First-principles data

Within harmonic transition-state theory on r2SCAN+rVV10//rev-vdW-DF2, the reaction Ir(CH2CHCH2)3* → Ir(CH2CHCH2)2* + CH2CHCH2* on Ir(111) precovered with 7.4 O per nm² (1.61 nm² cell) (remark: the same calculation in rev-vdW-DF2 missed its lab check on clean surfaces' barriers; may be too fast, as any rise to the separated fragments isn't counted) is found to have a 200 °C forward rate constant, log10(k/s⁻¹) of 10.6, a 300 °C forward rate constant, log10(k/s⁻¹) of 10.9 and a 400 °C forward rate constant, log10(k/s⁻¹) of 11.1.
the reaction Ti(CH3)2(Cp)* → Ti(CH3)2* + (Cp)* on Si/Ti-terminated Ti5Si3(0001) was studied in harmonic transition-state theory on rev-vdW-DF2 (remark: this method missed its lab check on barriers; the program warned about an electronic state; the saddle has no imaginary mode on a rigid slab; the barrier may be far too high, as the path may not begin at the reactant's lowest pose; an earlier saddle may be higher), where its 200 °C forward rate constant, log10(k/s⁻¹) equals 7.2, its 300 °C forward rate constant, log10(k/s⁻¹) equals 8.3, its 400 °C forward rate constant, log10(k/s⁻¹) equals 9.0 and its log10 of the backward rate constant in site⁻¹ s⁻¹ at 300 °C and unit coverages equals 7.4.
the dissociation of adsorbed AlI3 into adsorbed AlI2 and I on the Al/Rh-terminated RhAl(110) surface was studied in harmonic transition-state theory on r2SCAN+rVV10//rev-vdW-DF2 (remark: the same calculation in rev-vdW-DF2 missed its lab check on barriers; it probably has a faster way to split; no saddle, as the path falls straight to the products), where its 200 °C forward rate constant, log10(k/s⁻¹) equals 12.6, its 300 °C forward rate constant, log10(k/s⁻¹) equals 12.5 and its 400 °C forward rate constant, log10(k/s⁻¹) equals 12.4.
Within harmonic transition-state theory on optB88-vdW//rev-vdW-DF2, the CH3CHCH* → CH3CCH* + H* step on Al-terminated D0₂₃-ZrAl3(110) (remark: the same calculation in rev-vdW-DF2 missed its lab check on barriers) is found to have a 200 °C forward rate constant, log10(k/s⁻¹) of 3.4, a 300 °C forward rate constant, log10(k/s⁻¹) of 5.0, a 400 °C forward rate constant, log10(k/s⁻¹) of 6.1 and a log10 of the backward rate constant in site⁻¹ s⁻¹ at 300 °C and unit coverages of 3.7.
cyclo[CCH2CHCHCCH2CHCH]* + O* → cyclo[CCH2CHCHCCHCHCH]* + OH* on Rh(100) was studied in harmonic transition-state theory on r2SCAN+rVV10//rev-vdW-DF2 (remark: the same calculation in rev-vdW-DF2 missed its lab check on barriers; a lower path, on which other bonds change too, may exist), where its base-10 logarithm of the per-site forward rate constant in s⁻¹ at 200 °C and unit coverages equals 2.0, its base-10 logarithm of the per-site forward rate constant in s⁻¹ at 300 °C and unit coverages equals 3.9, its base-10 logarithm of the per-site forward rate constant in s⁻¹ at 400 °C and unit coverages equals 5.2 and its log10 of the backward rate constant in site⁻¹ s⁻¹ at 300 °C and unit coverages equals 2.6.
Within harmonic transition-state theory on optB88-vdW//rev-vdW-DF2, the reaction Mo((CH3)3CN)2Cl2* → Mo(CH3C(CH2)(CH3)N)((CH3)3CN)Cl2* + H* on Mo(110) precovered with 11.4 H per nm² (1.75 nm² cell) (remark: the same calculation in rev-vdW-DF2 missed its lab check on clean surfaces' barriers; may be too fast, as any rise to the separated fragments isn't counted) is found to have a 200 °C forward rate constant, log10(k/s⁻¹) of 5.1, a 300 °C forward rate constant, log10(k/s⁻¹) of 6.4, a 400 °C forward rate constant, log10(k/s⁻¹) of 7.4 and a log10 of the reactive sticking coefficient at 300 °C, neglecting site blocking by the layer of 0.0.
Within harmonic transition-state theory on RPBE//rev-vdW-DF2, HCOOH* → COOH* + H* on Ru(0001) precovered with 9.8 O/nm² (1.02 nm² cell) (remark: the barrier may be too high, as the path starts above the reactants' lowest state) is found to have a 200 °C forward rate constant, log10(k/s⁻¹) of -0.3, a 300 °C forward rate constant, log10(k/s⁻¹) of 1.9, a 400 °C forward rate constant, log10(k/s⁻¹) of 3.4 and a log10 of the backward rate constant in site⁻¹ s⁻¹ at 300 °C and unit coverages of 4.4.
SiH2I2* → SiHI2* + H* on F-precovered, Si-terminated NbSi2(10-12) (16.3 F/nm²) (1.53 nm² cell) was studied in harmonic transition-state theory on RPBE//rev-vdW-DF2 (remark: the surface itself rearranges; it may split as it lands; the layer has a lower arrangement that the search missed; the layer rearranges into a higher form than its reference, and a lower one may exist; may include a further rebuilding of the surface; only an estimate, as no saddle converged; the reactant is unbound in this method, so this means little), where its 200 °C forward rate constant, log10(k/s⁻¹) equals -14.9, its 300 °C forward rate constant, log10(k/s⁻¹) equals -10.1 and its 400 °C forward rate constant, log10(k/s⁻¹) equals -6.7.
Within harmonic transition-state theory on optB88-vdW//rev-vdW-DF2, the reaction Ni(CH2CHCH2)(Cp)* → Ni(CH2CCH2)(Cp)* + H* on Ni-terminated δ-Ni2Si(100) (axes b < a < c) precovered with 7.6 H per nm² (1.05 nm² cell) (remark: the same calculation in rev-vdW-DF2 missed its lab check on clean surfaces' barriers; the layer rearranges into a higher form than its reference, and a lower one may exist; an adsorbate's ring lies on the surface, and has nearly left its metal; the surface itself rearranges; only an estimate, as no saddle converged; may be too fast, as any rise to the separated fragments isn't counted) is found to have a 200 °C forward rate constant, log10(k/s⁻¹) of 4.3, a 300 °C forward rate constant, log10(k/s⁻¹) of 5.9 and a 400 °C forward rate constant, log10(k/s⁻¹) of 7.0.
Within harmonic transition-state theory on optB88-vdW//rev-vdW-DF2, the elementary reaction CH3CH* → CH3* + CH* on the Sc–Si termination of ScSi(010) (indices for a cell with c < a < b) (remark: the same calculation in rev-vdW-DF2 missed its lab check on barriers) is found to have a 200 °C forward rate constant, log10(k/s⁻¹) of 3.9, a 300 °C forward rate constant, log10(k/s⁻¹) of 5.5, a 400 °C forward rate constant, log10(k/s⁻¹) of 6.6 and a log10 of the backward rate constant in site⁻¹ s⁻¹ at 300 °C and unit coverages of 0.0.
Within harmonic transition-state theory on r2SCAN+rVV10//rev-vdW-DF2, the reaction SiH2I2* → SiHI2* + H* on Ru/Si-terminated CsCl-type RuSi(110) precovered with 3.1 PF3 per nm² (0.97 nm² cell) (remark: the same calculation in rev-vdW-DF2 missed its lab check on clean surfaces' barriers; it may split as it lands) is found to have a 200 °C forward rate constant, log10(k/s⁻¹) of 12.3, a 300 °C forward rate constant, log10(k/s⁻¹) of 12.4 and a 400 °C forward rate constant, log10(k/s⁻¹) of 12.5.
Within harmonic transition-state theory on RPBE//rev-vdW-DF2, the dissociation of adsorbed CH2N into adsorbed CH2 and N on the Co/Si-terminated CoSi2(110) surface is found to have a 200 °C forward rate constant, log10(k/s⁻¹) of -2.6, a 300 °C forward rate constant, log10(k/s⁻¹) of 0.0, a 400 °C forward rate constant, log10(k/s⁻¹) of 1.9 and a log10 of the backward rate constant in site⁻¹ s⁻¹ at 300 °C and unit coverages of -0.1.
Within harmonic transition-state theory on RPBE//rev-vdW-DF2, the reaction Mo(CO)* → Mo* + CO* on Mo/Si-terminated tetragonal MoSi2(110) is found to have a 200 °C forward rate constant, log10(k/s⁻¹) of 12.9, a 300 °C forward rate constant, log10(k/s⁻¹) of 12.9, a 400 °C forward rate constant, log10(k/s⁻¹) of 12.8 and a log10 of the backward rate constant in site⁻¹ s⁻¹ at 300 °C and unit coverages of 10.5.
the reaction Al(CH3CH(CH2)CH3)2(dmap)* → Al(CH3CH(CH2)CH3)(dmap)* + CH3CH(CH2)CH3* on Al/Cu-terminated θ-CuAl2(101) (dmap: 1-dimethylamino-2-propoxide) was studied in harmonic transition-state theory on r2SCAN+rVV10//rev-vdW-DF2 (remark: the same calculation in rev-vdW-DF2 missed its lab check on barriers), where its 200 °C forward rate constant, log10(k/s⁻¹) equals 3.7, its 300 °C forward rate constant, log10(k/s⁻¹) equals 5.2, its 400 °C forward rate constant, log10(k/s⁻¹) equals 6.3, its log10 of the backward rate constant in site⁻¹ s⁻¹ at 300 °C and unit coverages equals -1.2 and its log10 γ at 300 °C, γ = reaction probability per gas-surface collision equals 0.0.
Within harmonic transition-state theory on rev-vdW-DF2, the reaction Ni(CH2CHCH2)(Cp)* → Ni(CH2CHCH)(Cp)* + H* on Ni/Si-terminated NiSi(111) precovered with 2.6 H per nm² (1.16 nm² cell) (remark: this method missed its lab check on clean surfaces' barriers; the layer rearranges into a higher form than its reference, and a lower one may exist; the surface itself rearranges; may be too fast, as any rise to the separated fragments isn't counted) is found to have a 200 °C forward rate constant, log10(k/s⁻¹) of 2.2, a 300 °C forward rate constant, log10(k/s⁻¹) of 4.1 and a 400 °C forward rate constant, log10(k/s⁻¹) of 5.4.
Within harmonic transition-state theory on RPBE//rev-vdW-DF2, the reaction AlHF2* → AlHF* + F* on Pt(111) (remark: no saddle was found on the path) is found to have a 200 °C forward rate constant, log10(k/s⁻¹) of 0.4, a 300 °C forward rate constant, log10(k/s⁻¹) of 2.7, a 400 °C forward rate constant, log10(k/s⁻¹) of 4.4, a log10 of the backward rate constant in site⁻¹ s⁻¹ at 300 °C and unit coverages of 12.7 and a log10 γ at 300 °C, γ = reaction probability per gas-surface collision of -11.2.
the reaction CH3C(CH2)NH2* → CH2C(CH2)NH2* + H* on Al/Cu-terminated η2-CuAl(001) (axes b < c < a) was studied in harmonic transition-state theory on r2SCAN+rVV10//rev-vdW-DF2 (remark: the same calculation in rev-vdW-DF2 missed its lab check on barriers), where its 200 °C forward rate constant, log10(k/s⁻¹) equals 1.4, its 300 °C forward rate constant, log10(k/s⁻¹) equals 3.6, its 400 °C forward rate constant, log10(k/s⁻¹) equals 5.1, its log10 of the backward rate constant in site⁻¹ s⁻¹ at 300 °C and unit coverages equals 4.1 and its log10 γ at 300 °C, γ = reaction probability per gas-surface collision equals 0.0.
Within harmonic transition-state theory on rev-vdW-DF2, the reaction Ni(C2H5)Cl* → NiCl* + C2H5* on Al-terminated NiAl(100) (remark: this method missed its lab check on barriers) is found to have a 200 °C forward rate constant, log10(k/s⁻¹) of 8.1, a 300 °C forward rate constant, log10(k/s⁻¹) of 9.0, a 400 °C forward rate constant, log10(k/s⁻¹) of 9.7 and a log10 of the backward rate constant in site⁻¹ s⁻¹ at 300 °C and unit coverages of 6.8.
Within harmonic transition-state theory on rev-vdW-DF2, the reaction AlH3(N(CH3)3)* → AlH3* + N(CH3)3* on Al/Ir-terminated IrAl(110) precovered with 15.6 Ir per nm² (1.02 nm² cell) (remark: this method missed its lab check on clean surfaces' barriers; a bond is so stretched that an adsorbate may be little more than its pieces; an adsorbed state may be short-lived; it may split as it lands; no saddle, and the path may rise further; may be too fast, as any rise to the separated fragments isn't counted) is found to have a 200 °C forward rate constant, log10(k/s⁻¹) of -5.1, a 300 °C forward rate constant, log10(k/s⁻¹) of -1.8 and a 400 °C forward rate constant, log10(k/s⁻¹) of 0.5.
Within harmonic transition-state theory on RPBE//rev-vdW-DF2, the reaction Ni(PF3)4* → Ni(PF3)3* + PF3* on Al-terminated Ni2Al3(10-11) (remark: only an estimate, as no saddle converged; the reactant is unbound in this method, so this means little) is found to have a 200 °C forward rate constant, log10(k/s⁻¹) of -2.0, a 300 °C forward rate constant, log10(k/s⁻¹) of 0.6 and a 400 °C forward rate constant, log10(k/s⁻¹) of 2.4.
the reaction TaCp2(NH)* → TaCp2* + NH* on N-terminated ε-TaN(10-11) was studied in harmonic transition-state theory on r2SCAN+rVV10//rev-vdW-DF2 (remark: the same calculation in rev-vdW-DF2 missed its lab check on barriers), where its 200 °C forward rate constant, log10(k/s⁻¹) equals 2.7, its 300 °C forward rate constant, log10(k/s⁻¹) equals 4.6, its 400 °C forward rate constant, log10(k/s⁻¹) equals 5.9 and its log10 of the backward rate constant in site⁻¹ s⁻¹ at 300 °C and unit coverages equals 0.5.
the reaction Ti(CH3CH(CH3)O)4* → Ti(CH3CH(CH3)O)3* + CH3CH(CH3)O* on Si-terminated C54-TiSi2(111) precovered with 7.7 CH3 per nm² (1.82 nm² cell) was studied in harmonic transition-state theory on r2SCAN+rVV10//rev-vdW-DF2 (remark: the same calculation in rev-vdW-DF2 missed its lab check on clean surfaces' barriers; the surface itself rearranges; an adsorbed state may be short-lived; the layer rearranges into a higher form than its reference, and a lower one may exist; a lower path, on which other bonds change too, may exist; may be too fast, as any rise to the separated fragments isn't counted), where its 200 °C forward rate constant, log10(k/s⁻¹) equals -21.0, its 300 °C forward rate constant, log10(k/s⁻¹) equals -15.7 and its 400 °C forward rate constant, log10(k/s⁻¹) equals -12.0.
Within harmonic transition-state theory on r2SCAN+rVV10//rev-vdW-DF2, the reaction CH3C(O)CHCCH2* → CH2CCHC(CH2)O* + H* on Al/Ru-terminated RuAl(110) (remark: the same calculation in rev-vdW-DF2 missed its lab check on barriers; the slab's lower magnetic state isn't used) is found to have a 200 °C forward rate constant, log10(k/s⁻¹) of 8.6, a 300 °C forward rate constant, log10(k/s⁻¹) of 9.3, a 400 °C forward rate constant, log10(k/s⁻¹) of 9.7, a log10 of the backward rate constant in site⁻¹ s⁻¹ at 300 °C and unit coverages of 6.9 and a log10 γ at 300 °C, γ = reaction probability per gas-surface collision of 0.0.
the reaction Mo(NH)I* → Mo(HI)N* on Mo/N-terminated β-Mo2N(001) was studied in harmonic transition-state theory on optB88-vdW//rev-vdW-DF2 (remark: the same calculation in rev-vdW-DF2 missed its lab check on barriers; the program warned about an electronic state; a lower path, on which other bonds change too, may exist), where its 200 °C forward rate constant, log10(k/s⁻¹) equals -17.6, its 300 °C forward rate constant, log10(k/s⁻¹) equals -12.2 and its 400 °C forward rate constant, log10(k/s⁻¹) equals -8.4.
the Pt(CH3)2(CO)2* → Pt(CH2)(CH3)(CO)2* + H* step on PtSi(011) with Si termination, axes b < a < c, and 17.7 Pt per nm² preadsorbed (1.58 nm² cell) was studied in harmonic transition-state theory on optB88-vdW//rev-vdW-DF2 (remark: the same calculation in rev-vdW-DF2 missed its lab check on clean surfaces' barriers; an adsorbed state may be short-lived; it may split as it lands; the surface itself rearranges; only an estimate, as no saddle converged; may be too fast, as any rise to the separated fragments isn't counted), where its 200 °C forward rate constant, log10(k/s⁻¹) equals 6.8, its 300 °C forward rate constant, log10(k/s⁻¹) equals 7.8 and its 400 °C forward rate constant, log10(k/s⁻¹) equals 8.5.
iPr-amd* + HCOOH* → HiPr-amd* + HCOO* on the Co(0001) surface (HiPr-amd: N,N'-diisopropylacetamidine, iPr-amd: N,N'-diisopropylacetamidinate) was studied in harmonic transition-state theory on rev-vdW-DF2 (remark: this method missed its lab check on barriers), where its base-10 logarithm of the per-site forward rate constant in s⁻¹ at 200 °C and unit coverages equals 8.6, its base-10 logarithm of the per-site forward rate constant in s⁻¹ at 300 °C and unit coverages equals 9.2, its base-10 logarithm of the per-site forward rate constant in s⁻¹ at 400 °C and unit coverages equals 9.6 and its log10 of the backward rate constant in site⁻¹ s⁻¹ at 300 °C and unit coverages equals 6.7.